DFT results

formula; space group; case; method; result
tin platinum sulfide (SnPtS4); -; 2D sheet; PBEsol; "unit-cell parameter a 3.593 Å; b lattice parameter 6.207 Å; average nearest-neighbour interatomic distance 2.411 Å; height difference Δz between the highest and lowest atoms 2.797 Å; minimum distance from Pt to its nearest neighbors 2.380 Å; maximum first-shell bond length around platinum 2.385 Å"
monoclinic N4NbO4Ta3; Cm; +2% isotropic strain within the (001) plane; r²SCAN; "unit-cell parameter a 13.35 Å; b lattice parameter 3.939 Å; c lattice constant 6.688 Å; theoretical density 7.515 g cm⁻³; average nearest-neighbour interatomic distance 1.955 Å; minimum distance from Ta to its nearest neighbors 1.910 Å"